DFT results

Formula & Symmetry & Functional & Result \\
\hline
FePd6Au & No. 123 & DFT (r2SCAN) & DOS(EF) (with SOC) 0.78 per eV per atom \\
V5W4Ru & No. 123 & DFT (r2SCAN) & V/N 14.2 Å³/atom \\
C8H12N2O4S2Zn & No. 4 & r2SCAN+rVV10 & ΔEf -0.41 eV atom⁻¹ \\
TbPdGe & No. 44 & DFT (r2SCAN) & average Bader volume per Tb atom 16.7 Å^3; average Bader volume per Pd atom 21.6 Å^3; average Bader volume per Ge atom 20.2 Å^3 \\
Pd8Ga & I4/mmm & DFT (r2SCAN) & electronic density of states at the Fermi level N(EF) 0.78 per eV per atom \\
Ba4Pd2PtO10 & No. 14 & DFT (r2SCAN) & convex hull distance ΔE_hull 11 meV atom⁻¹; cohesive energy of the solid 4.79 eV atom⁻¹; D_calc 7.14 g/cm3; ΔEf with SOC -1.830 eV atom⁻¹ \\
Sc2Ni3CuSi4 & No. 115 & DFT (r2SCAN) & V/N 13.8 Å³/atom \\
Ni2Sb3 & R-3c & DFT (r2SCAN) & occupation n_3d per Ni atom 8.9; occupied Ni 3d band center relative to the Fermi level -2.44 eV; occupation n_5s per Sb atom 1.8; occupied Sb 5s band center relative to the Fermi level -9.62 eV; occupation n_5p per Sb atom 3.4; occupied Sb 5p band center relative to the Fermi level -3.59 eV \\
C10H10ClN3O2S & No. 2 & r2SCAN+rVV10 & occupation n_2p per N atom 2.9; nitrogen 2p band centre (filled states only, valence band top at zero) -5.55 eV; occupation n_3p per S atom 3.8; sulfur 3p band centre (filled states only, valence band top at zero) -3.15 eV; occupation n_3p per Cl atom 5.2; chlorine 3p band centre (filled states only, valence band top at zero) -2.81 eV \\
La3Y2In3 & Immm & DFT (r2SCAN) & V/N 31.7 Å³/atom \\
NaInGeS4 & No. 63 & r2SCAN+rVV10 & average Bader volume per Na atom 9.1 Å^3; average Bader volume per In atom 19.0 Å^3; average Bader volume per Ge atom 12.8 Å^3; average Bader volume per S atom 31.4 Å^3 \\
Ca2AuGa3 & No. 8 & DFT (r2SCAN) & R(450 nm) 57 %; R(550 nm) 57 %; R(633 nm) 56 %; R(650 nm) 56 % \\
MnFeRuSi & No. 216 & DFT (r2SCAN) & R(450 nm) 52 %; R(550 nm) 51 %; R(633 nm) 51 %; R(650 nm) 50 % \\
C16H12Cl2O2 & No. 2 & r2SCAN+rVV10 & first-neighbor distance r(C–H) 1.08 Å; first-neighbor distance r(C–O) 1.21 Å; shortest C–C distance 1.39 Å; first-neighbor distance r(C–Cl) 1.77 Å \\
YInGa2Cl6 & No. 146 & r2SCAN+rVV10 & V/N 28.5 Å³/atom \\
Ca2Lu2Sn2O & No. 139 & DFT (r2SCAN) & ΔEf -1.53 eV atom⁻¹ \\